DFT results

CH3C(CH2)NH2* → CH3C(CH)NH2* + H* on Pt(111) by optB88-vdW//rev-vdW-DF2 (remark: not checked against measurements) => energy change of the surface reaction, each species adsorbed on its own 0.28 eV
the reaction CH3OH* → CH2OH* + H* on Ru(0001) precovered with 1.9 (Cp) per nm², 1.59 nm² cell by rev-vdW-DF2 (remark: not checked against measurements) => energy change of the surface reaction, each species adsorbed on its own -0.21 eV
reaction Cu(CH3CH(CH2)CH3)* → Cu(CH3C(CH2)CH3)* + H* on Al/Cu-terminated θ-CuAl2(101) by rev-vdW-DF2 (remark: this method puts whole depositions too far uphill; a bond is so stretched that an adsorbate may be little more than its pieces) => energy change of the surface reaction, each species adsorbed on its own 0.13 eV
fluorinated β-Ga2O3(010) with 11.6×10¹⁴ F/cm², ligand transfer F* + BCl3 → Cl* + BFCl2, which hands Cl to a top Ga atom (originally bonded to 3 F and 2 O), 1.37 nm² cell by RPBE//r2SCAN+rVV10 (remark: not checked against measurements; the ligand ends on another atom; the surface is metastable, as it has a lower form) => reaction energy from the separated reactants to the separated products -0.75 eV
clean AlN(11-20), reaction Zn(C2H5)2(g) → ZnC2H5* + C2H5* (dissociative adsorption; ZnC2H5 goes to the N atom and C2H5 to the Al atom) at two bonded surface atoms (bare Al and bare N), 1.07 nm² cell by r2SCAN+rVV10 (remark: not checked against measurements; the path is probably at a poor site) => product energy relative to the isolated reactants -1.84 eV
bare Ge(100), with buckled dimers (p(2×2)), reaction ZrCp(NMe2)3 → Zr(C5H5)(NMe2)2* + NMe2* (dissociative adsorption), 1.28 nm² cell by HSE06-D3(BJ)//r2SCAN+rVV10 (remark: not checked against measurements) => reaction energy ΔE, separated reactants → product -2.33 eV, E(product, best site found) − E(separated reactants) -3.09 eV
the reaction cyclo[CCHCHCHCH]* → cyclo[CCCHCHCH]* + H* on Ir(100) by optB88-vdW//rev-vdW-DF2 (remark: not checked against measurements) => energy change of the surface reaction, each species adsorbed on its own -0.03 eV
the reaction cyclo[CH2CH2CH2CH2CH2CH]* → cyclo[CH2CH2CH2CH2CHCH]* + H* on Al/Ru-terminated RuAl(110) by optB88-vdW//rev-vdW-DF2 (remark: not checked against measurements) => energy change of the surface reaction, each species adsorbed on its own -0.56 eV
the reaction CH3CH* → CH3* + CH* on Co/Si-terminated CoSi2(110) by rev-vdW-DF2 (remark: not checked against measurements) => energy change of the surface reaction, each species adsorbed on its own 0.26 eV
surface reaction HCOOH_ads → HCOO_ads + H_ads on Rh(211) with 5.6 × 10¹⁴ cm⁻² of preadsorbed Cl, 1.07 nm² cell by r2SCAN+rVV10//rev-vdW-DF2 (remark: not checked against measurements; the slab's lower magnetic state isn't used) => energy change of the surface reaction, each species adsorbed on its own -0.34 eV
hydroxylated monoclinic-phase HfO2 (-111), OH site density 2.3 per nm² terminal plus 2.3 per nm² bridging, reaction Cr(CO)6 → Cr(CO)5* + CO (neutral ligand's displacement), 1.31 nm² cell by r2SCAN+rVV10 (remark: not checked against measurements) => reaction energy from separated reactants to separated products 0.12 eV, product-complex energy relative to the separated reactants (products adsorbed, not yet desorbed) -0.52 eV, desorption energy of the gaseous product 0.65 eV
reaction Si3H8* → SiH3SiH2* + SiH3* on the Ni/Si termination of NiSi(111) precovered by acac at 1.9 per nm², 1.54 nm² cell, acac: acetylacetonate by rev-vdW-DF2 (remark: not checked against measurements; an adsorbed state may be short-lived) => energy change of the surface reaction, each species adsorbed on its own -1.17 eV
the reaction Ti(CH3CH(CH3)O)* + H* → Ti* + CH3CH(CH3)OH* on Si/Ti-terminated Ti5Si3(0001) by RPBE//rev-vdW-DF2 (remark: this method puts whole depositions too far uphill; the program warned about an electronic state) => energy change of the surface reaction, each species adsorbed on its own 2.19 eV
the reaction Al(C2H5)2I* → Al(C2H5)2* + I* on Al/Cu-terminated η2-CuAl(001) (axes b < c < a) by RPBE//rev-vdW-DF2 (remark: this method puts whole depositions too far uphill) => energy change of the surface reaction, each species adsorbed on its own -0.01 eV
amorphous-phase La2Si2O7, reaction La-O + HCl → La-Cl + H-O of one molecule with one La-O bond, at one 2.46 Å bond picked as typical, with the attacked La bonded to 6 O, and the leaving O to 1 Si and 2 La at angles of 120° and 132° to the bond by r2SCAN on r2SCAN+rVV10 geometries (remark: the same calculation in r2SCAN+rVV10 missed its lab check on reaction energies; a learned potential made the glass; other bonds change too; the search is unsure in glasses with a metal; the molecule falls apart with no barrier) => energy of the product minus that of the free molecule plus the empty glass 0.24 eV
Ta(110) with 7.3 F per nm² on its terrace, etch step *TaF2 + *F → TaF3(g) (the Ta is an adatom, and takes F from the terrace), 1.23 nm² cell by rev-vdW-DF2//r2SCAN+rVV10 (remark: not checked against measurements; a structure isn't fully relaxed) => E_rxn to the isolated products 3.65 eV, product desorption energy 2.93 eV, desorption energy of the gas-phase product from its most stable adsorbed configuration found 3.16 eV
Si(100)(2×1) with two H atoms per dimer (one on each Si), etch step (*Si)2(*SiH)CH + H2O2(g) → (*Si)(*SiH)CH(OH) + *Si(OH) (H2O2 breaking the C-Si back bond; C in place of the reacting Si atom), 1.18 nm² cell by HSE06-D3(BJ)//r2SCAN+rVV10 (remark: not checked against measurements) => ΔE (separated reactants → product) -2.67 eV
splitting of chemisorbed N(CH3)2 into adsorbed CH3NCH2 and a hydrogen adatom on Al-terminated Ni2Al3(10-11) by optB88-vdW//rev-vdW-DF2 (remark: not checked against measurements) => energy change of the surface reaction, each species adsorbed on its own -0.26 eV
the reaction Al(CH3)Cl2* → Al(CH3)Cl* + Cl* on Al-terminated NiAl(100) by r2SCAN+rVV10//rev-vdW-DF2 (remark: this method puts whole depositions too far uphill) => energy change of the surface reaction, each species adsorbed on its own 0.05 eV
the reaction ZrCpCl3* + Al* → ZrCpCl2* + AlCl* on Al-terminated D023-ZrAl3(110) by rev-vdW-DF2 (remark: this method puts whole depositions too far uphill) => energy change of the surface reaction, each species adsorbed on its own -0.16 eV
amorphous SiO2 with 4.1 OH/nm², reaction O-H* + O-GeI3* → (O)2GeI2* + HI (later ligand exchange; following O-H* + GeI4 → O-GeI3* + HI; the grafted Ge is bonded to one O of the surface), 1.45 nm² cell by r2SCAN+rVV10 (remark: not checked against measurements; one patch of a glass that a learned potential made) => energy of reaction to the separated products 1.08 eV, energy change of reaction up to the adsorbed products 0.75 eV, desorption energy of the gaseous product 0.33 eV
chlorine loss from adsorbed SiCl3I (SiCl3I* → SiCl2I* + Cl*) on the Si/Ti-terminated C54-TiSi2(131) slab with bulk axes a < b < c by RPBE//rev-vdW-DF2 (remark: not checked against measurements; an adsorbate has partly split) => energy change of the surface reaction, each species adsorbed on its own -1.56 eV
amorphous-phase TeO2, reaction Te-O + HF → Te-F + H-O of one molecule with one Te-O bond, at one 1.84 Å bond picked for a low transition state and for a low product, with the attacked Te bonded to 3 O, and the leaving O to 1 Te by r2SCAN on r2SCAN+rVV10 geometries (remark: the same calculation in r2SCAN+rVV10 missed its lab check on reaction energies; a learned potential made the glass; the molecule splits at another bond first; the attacked bond doesn't fully break) => energy of the product minus that of the free molecule plus the empty glass -1.01 eV
4H-SiC(000-1) with a monolayer of H (one on each outermost C atom), etch step (*Si)CH3 + *Si-H → *Si-*Si + CH4(g) (CH4 leaving, with a neighbour's H; once the site has reacted with 2 H2), 0.98 nm² cell by r2SCAN+rVV10 (remark: this method missed its lab check on desorption; may include the relief of strain in an etched pit; on the hexagonally stacked one of this polytype's two terraces; other bonds change too) => reaction energy for infinitely separated products -0.73 eV, desorption energy of the gas-phase product 0.16 eV